First-principles data

When a full inhibitor layer of butanal (bound by butanal → C4H7O* + ½ H2) on clean (0001) facet of Co (1.47 nm² slab cell, inhibitor loading 6.1 molecules/nm²) is calculated with r2SCAN+rVV10, the average length of the C–Co bonds anchoring the molecules to the surface is 2.03 Å, the average length of the O–Co bonds anchoring the molecules to the surface is 2.11 Å, the average total Bader charge of the largest chemisorbed fragment of a molecule is -0.59 e and the dipole moment change per cell with respect to the uninhibited surface (positive end outward = positive) is 1.29 e Å.